Simulation summary

Within r²SCAN+rVV10, amorphous Pb50Ba35Bi15 oxide (remark: a learned potential made the glass; this method failed its lab check; its conductivities tend to be low) is found to have a thermal conductivity at 300 K from Allen-Feldman theory of 0.326 W m⁻¹ K⁻¹ and an α(300 K) of 0.200 mm²/s.

amorphous Ta60Al24Ge16 oxide was studied in r²SCAN+rVV10 (remark: a learned potential made the glass), where its specific heat capacity in the harmonic approximation at 100 K equals 0.143 J g⁻¹ K⁻¹, its specific heat capacity in the harmonic approximation at 150 K equals 0.214 J g⁻¹ K⁻¹, its specific heat capacity in the harmonic approximation at 200 K equals 0.271 J g⁻¹ K⁻¹, its specific heat capacity in the harmonic approximation at 250 K equals 0.315 J g⁻¹ K⁻¹, its specific heat capacity in the harmonic approximation at 300 K equals 0.349 J g⁻¹ K⁻¹ and its specific heat capacity in the harmonic approximation at 400 K equals 0.396 J g⁻¹ K⁻¹.

Within r²SCAN+rVV10, amorphous Al72Ta28 oxide (remark: a learned potential made the glass) is found to have a Cahill-Pohl lower limit to the thermal conductivity at 300 K of 1.1 W m⁻¹ K⁻¹, a Cahill-Pohl lower limit to the thermal conductivity at high T of 1.2 W m⁻¹ K⁻¹, a speed of sound (longitudinal) of 5.47 km s⁻¹ and a shear sound velocity of 3.08 km s⁻¹.

Within r²SCAN+rVV10, melt-quenched amorphous Ti0.51Si0.35Ta0.14O2.07 (remark: a learned potential made the glass) is found to have an optical dielectric constant of 3.66 and a static dielectric constant of 11.7.

Within r²SCAN+rVV10, amorphous B42Si30C21H7 at 2.500 g/cm³ (remark: a learned potential made the glass) is found to have a specific heat capacity in the harmonic approximation at 500 K of 1.24 J g⁻¹ K⁻¹ and a specific heat capacity in the harmonic approximation at 600 K of 1.32 J g⁻¹ K⁻¹.

Within r²SCAN with HSE06's shift, amorphous Si62Al38 oxynitride with 6% N (remark: a learned potential made the glass) is found to have a calculated Tauc gap of 5.955 eV and a real part of the refractive index at 633 nm of 1.556.

Within HSE, P on Sc's site in amorphous Sc2O3 (remark: this method missed its lab check; a learned potential made the glass) is found to have a site-to-site standard deviation of the vertical transition level (+1 → +2) relative to the valence band maximum of 0.40 eV, a site-to-site standard deviation of the vertical transition level (+1 → 0) relative to the valence band maximum of 0.27 eV, a site-to-site standard deviation of the vertical transition level (0 → +1) relative to the valence band maximum of 0.32 eV and a site-to-site standard deviation of the vertical transition level (-1 → 0) relative to the valence band maximum of 0.45 eV.

melt-quenched amorphous La0.59Lu0.31Hf0.1O1.55 was studied in r²SCAN (remark: a learned potential made the glass), where its static dielectric constant equals 22.316.

melt-quenched amorphous Ti0.88Pb0.12O1.88 was studied in r²SCAN+rVV10 (remark: a learned potential made the glass; this method failed its lab check; its conductivities tend to be low), where its harmonic (Allen-Feldman) thermal conductivity at 100 K equals 0.451 W m⁻¹ K⁻¹, its harmonic (Allen-Feldman) thermal conductivity at 150 K equals 0.667 W m⁻¹ K⁻¹, its harmonic (Allen-Feldman) thermal conductivity at 200 K equals 0.824 W m⁻¹ K⁻¹, its harmonic (Allen-Feldman) thermal conductivity at 250 K equals 0.937 W m⁻¹ K⁻¹, its harmonic (Allen-Feldman) thermal conductivity at 400 K equals 1.12 W m⁻¹ K⁻¹ and its harmonic (Allen-Feldman) thermal conductivity at 500 K equals 1.18 W m⁻¹ K⁻¹.

amorphous As46Te54 was studied in r²SCAN+rVV10 (remark: a learned potential made the glass), where its mean Born effective charge (BEC) on arsenic atoms equals 0.80 e and its mean Born effective charge (BEC) on tellurium atoms equals -0.68 e.

Within r²SCAN with HSE06's shift, melt-quenched amorphous Hf0.6Al0.15Zr0.13Y0.12O1.865 (remark: a learned potential made the glass) is found to have a calculated Tauc gap of 5.339 eV and a real part of the refractive index at 633 nm of 2.056.

melt-quenched amorphous Ta0.61La0.25Si0.14O2.18 was studied in r²SCAN+rVV10 (remark: a learned potential made the glass), where its density equals 6.842 g/cm3, its E equals 84.681 GPa, its cation coordination number (mean) equals 5.868, its mean bond distance equals 2.107 angstrom and its energy of formation from the elements equals -3.222 eV/atom.

melt-quenched amorphous Sn0.1Ge0.5Te0.23S0.17 was studied in r²SCAN+rVV10 (remark: a learned potential made the glass; this method failed its lab check; its conductivities tend to be low), where its thermal conductivity at 300 K from Allen-Feldman theory equals 0.203 W m⁻¹ K⁻¹ and its α(300 K) equals 0.138 mm²/s.

Within r²SCAN+rVV10, melt-quenched amorphous In0.6Sn0.3Zn0.1O1.6 (remark: a learned potential made the glass; this method failed its lab check; its conductivities tend to be low) is found to have a thermal conductivity at 300 K from Allen-Feldman theory of 0.809 W m⁻¹ K⁻¹ and an α(300 K) of 0.323 mm²/s.

melt-quenched amorphous Ge0.28Sb0.16Te0.29Se0.27 was studied in r²SCAN+rVV10 (remark: a learned potential made the glass), where its density equals 5.245 g/cm3, its E equals 22.386 GPa, its mean coordination number equals 2.797, its mean bond distance equals 2.644 angstrom and its energy of formation from the elements equals -0.057 eV/atom.

Within r²SCAN+rVV10, melt-quenched amorphous SiAlOxNy (Si:Al = 70:30, O:N = 65:35) (remark: a learned potential made the glass) is found to have a mean Born effective charge (BEC) on aluminum atoms of 2.77 e, a mean Born effective charge (BEC) on nitrogen atoms of -2.16 e, a mean Born effective charge (BEC) on oxygen atoms of -1.83 e and a mean Born effective charge (BEC) on silicon atoms of 3.20 e.

amorphous Ni69La25P6 was studied in r²SCAN (remark: a learned potential made the glass), where its density equals 7.71 g/cm3.

Within r²SCAN+rVV10, melt-quenched amorphous Ge0.18Sb0.2Se0.62 (remark: a learned potential made the glass; this method failed its lab check; its conductivities tend to be low) is found to have a harmonic (Allen-Feldman) thermal conductivity at 600 K of 0.155 W m⁻¹ K⁻¹.

Within r²SCAN+rVV10, melt-quenched amorphous In0.46Al0.35Sn0.11Zn0.08O1.515 (remark: a learned potential made the glass; this method failed its lab check; its conductivities tend to be low) is found to have a harmonic (Allen-Feldman) thermal conductivity at 600 K of 0.915 W m⁻¹ K⁻¹.

melt-quenched amorphous Ge0.35S0.65 was studied in r²SCAN+D3 (remark: a learned potential made the glass), where its form. energy equals -0.274 eV/atom.

melt-quenched amorphous Sn0.08Ge0.06Te0.86 was studied in r²SCAN with HSE06's shift (remark: a learned potential made the glass; this method failed a lab check: Tauc gap, between like materials), where its calculated Tauc gap equals 0.347 eV.

Within r²SCAN, melt-quenched amorphous Hf0.38Al0.34Si0.28O1.83 (remark: a learned potential made the glass) is found to have a static dielectric constant of 9.486.

Within r²SCAN, melt-quenched amorphous Cu0.63Ti0.14Ni0.07N0.16 (remark: a learned potential made the glass; the alloy has partly unmixed; some cells are partly ordered; this method failed its lab check) is found to have a thermal conductivity at 300 K of 6.47 W m⁻¹ K⁻¹, an electronic thermal conductivity at 300 K of 5.74 W m⁻¹ K⁻¹ and a lattice thermal conductivity at 300 K of 0.73 W m⁻¹ K⁻¹.

Within r²SCAN+rVV10, melt-quenched amorphous SiAlOxNy (Si:Al = 53:47, O:N = 61:39) (remark: a learned potential made the glass) is found to have a density of 2.95 g/cm3.

Within r²SCAN, amorphous Co38Ni33B29 (remark: a learned potential made the glass) is found to have a density of 8.10 g/cm3.

Within r²SCAN+rVV10, melt-quenched amorphous La0.7Al0.15Zr0.1Hf0.05O1.575 (remark: a learned potential made the glass; this method failed its lab check; its conductivities tend to be low) is found to have a thermal conductivity at 300 K from Allen-Feldman theory of 0.750 W m⁻¹ K⁻¹ and an α(300 K) of 0.345 mm²/s.

Within HSE, H_O in melt-quenched amorphous Al–Mg–O (28.6 at.% Al, 14.3 at.% Mg and 57.1 at.% O) (mean of the individual site values) (remark: this method failed its lab check; a learned potential made the glass) is found to have a transition level ε(0/1−) measured from the VBM of 4.18 eV, a transition level ε(0/1−) measured down from the CBM of 1.00 eV, a transition level ε(1+/1−) measured from the VBM of 4.55 eV and a transition level ε(1+/1−) measured down from the CBM of 0.62 eV.

melt-quenched amorphous Al0.67Sc0.33O1.5 was studied in r²SCAN+rVV10 (remark: a learned potential made the glass; this method failed its lab check; its conductivities tend to be low), where its thermal conductivity at 300 K from Allen-Feldman theory equals 1.40 W m⁻¹ K⁻¹ and its α(300 K) equals 0.555 mm²/s.

Within r²SCAN+rVV10, melt-quenched amorphous SiMgOxNy (Si:Mg = 70:30, O:N = 69:31) (remark: a learned potential made the glass) is found to have an optical dielectric constant of 2.93 and a static dielectric constant of 8.25.

Within r²SCAN+rVV10, melt-quenched amorphous Ag0.13Te0.87 (remark: a learned potential made the glass) is found to have a density of 6.296 g/cm3, an E of 25.563 GPa, a mean coordination number of 3.076, a mean bond distance of 2.885 angstrom and an energy of formation from the elements of 0.092 eV/atom.

Within r²SCAN, melt-quenched amorphous Si0.45Mg0.44Ta0.06La0.05O1.565 (remark: a learned potential made the glass) is found to have a calculated band gap Eg including band-tail states of 4.228 eV.

melt-quenched amorphous Si0.63Al0.32Ca0.05O1.79 was studied in r²SCAN+rVV10 (remark: a learned potential made the glass), where its density equals 2.38 g/cm3.